Computed values

| compound | symmetry | system | method | result |
|---|---|---|---|---|
| Au16 Mo1 Y15 | Fm-3m | - | DFT (r2SCAN) | formation energy from the elements -0.81 eV per atom |
| sphalerite-type cadmium telluride | - | - | the study of doping limits (r2SCAN+rVV10, against HSE06's band edges) | p-type Fermi-level pinning energy above the valence-band maximum -0.25 eV; depth of the n-type pinning level below the bottom of the conduction band -0.28 eV |
| B1 Sb3 Zr5 | P63/mcm | - | DFT (r2SCAN) | volumetric mass density 7.64 g/cm³; energy above the convex hull of competing phases -13 meV/atom; E_coh 5.59 eV per atom; DOS at the Fermi level 0.31 per eV per atom |
| Ge8 Ni3 Rh1(1 1 1) surface | Pm-3m | - | RPBE | RPBE adsorption energy of H 0.34 eV |
| Ti3SnO | Pm-3m | - | DFT (r2SCAN) | surface energy weighted by Wulff facet area fractions 1.27 J m-2; Wulff area ratio A_{hkl}/A_total for the dominant form 63 %; Wulff shape flatness 1; elongation of the equilibrium morphology 1; particle sphericity from the Wulff construction 0.93; formation energy of a 5-nanometer particle -1.122 eV per atom |
| Ag5 Ba2 Zn5 | Amm2 | - | r2SCAN+rVV10 | average volume per atom 21.0 Å³/atom |
| Ga1 Sb3 Zr2 | P-4m2 | - | r2SCAN+rVV10 | volumetric mass density 7.65 g/cm³; energy above the convex hull of competing phases -26 meV/atom; E_coh 4.59 eV per atom; DOS at the Fermi level 0.32 per eV per atom |
| CuCd2GaSe4 | I-42m | neutral Ga vacancy, Ga-rich | r2SCAN+rVV10 | defect formation energy 3.40 eV |